BaAuCu [P-6m2], Cd substituting for Au, 1 in 8 by r2SCAN meta-GGA => lattice constant a 4.546 Å, lattice constant c 4.506 Å, mean distance from the doped site to its 3 nearest neighbours 2.659 Å, change in volume per atom 1.329 %
C15 NbCo₂ [Fd3̄m, cubic], Pb dopant on a Co site (PbCo), sublattice concentration 1/16 by r2SCAN meta-GGA => lattice constant a 6.779 Å, mean distance from the doped site to its 6 nearest neighbours 2.526 Å, change in volume per atom 4.776 %
Sr2PAt [R-3m] by r2SCAN meta-GGA => lattice constant a 4.560 Å, lattice constant c 24.05 Å, density 4.788 g/cm³, mean distance to the nearest neighbour 3.184 Å, mean distance from P to its 6 nearest neighbours 3.037 Å
hexagonal FePd₃ [P6₃/mmc, hexagonal], Ru dopant on a Fe site (RuFe), sublattice concentration 1/6 by r2SCAN meta-GGA => lattice constant a 5.505 Å, lattice constant c 4.417 Å, mean distance from the doped site to its 12 nearest neighbours 2.741 Å, change in volume per atom 0.660 %
RbTlS [P3m1], N substituting for S, 1 in 9 by r2SCAN meta-GGA => lattice constant a 4.297 Å, lattice constant c 6.326 Å, mean distance from the doped site to its 6 nearest neighbours 2.775 Å, change in volume per atom -2.677 %
tetragonal VCuAl [P4/nmm, tetragonal], Zr dopant on a vanadium site (Zr_V), sublattice concentration 1/8 by r2SCAN meta-GGA => lattice constant a 3.108 Å, lattice constant c 8.508 Å, mean distance from the doped site to its 14 nearest neighbours 2.863 Å, change in volume per atom 3.636 %
Pb2SnS2Se [Pm], Br substituting for S (site 4 of 4), 1 in 8 by r2SCAN meta-GGA => lattice constant a 6.069 Å, lattice constant b 6.042 Å, lattice constant c 9.590 Å, mean distance from the doped site to its 6 nearest neighbours 3.212 Å, change in volume per atom 1.290 %
rhombohedral Ba₄La₃YTe₈ [R3̄m, rhombohedral] by r2SCAN meta-GGA => lattice constant a 9.375 Å, lattice constant c 23.72 Å